Formula & Space group & Method & Result \\
\hline
Sc$_3$BiTe$_2$ & I4/mmm & r2SCAN+rVV10 & imaginary part of the interband dielectric function at 0.5 eV 8.0; imaginary part of the interband dielectric function at 0.75 eV 5.0; imaginary part of the interband dielectric function at 1 eV 5.3; imaginary part of the interband dielectric function at 1.25 eV 6.5; imaginary part of the interband dielectric function at 1.5 eV 7.4; imaginary part of the interband dielectric function at 2 eV 7.3 \\
Bi$_2$ZnCa & I4/mmm & r2SCAN+rVV10 & imaginary part of the interband dielectric function at 0.5 eV 26; imaginary part of the interband dielectric function at 0.75 eV 19; imaginary part of the interband dielectric function at 1 eV 8.6; imaginary part of the interband dielectric function at 1.25 eV 5.3; imaginary part of the interband dielectric function at 1.5 eV 6.9; imaginary part of the interband dielectric function at 2 eV 14 \\
CuNi$_5$Si$_3$ & P6$_3$/mcm & DFT (r2SCAN) & imaginary part of the interband dielectric function at 3 eV 10; imaginary part of the interband dielectric function at 5 eV 8.9 \\
Zn$_2$Pd$_8$Y & C2/m & DFT (r2SCAN) & imaginary part of the interband dielectric function at 0.5 eV 73; imaginary part of the interband dielectric function at 0.75 eV 50; imaginary part of the interband dielectric function at 1 eV 39; imaginary part of the interband dielectric function at 1.25 eV 32; imaginary part of the interband dielectric function at 1.5 eV 28; imaginary part of the interband dielectric function at 2 eV 22 \\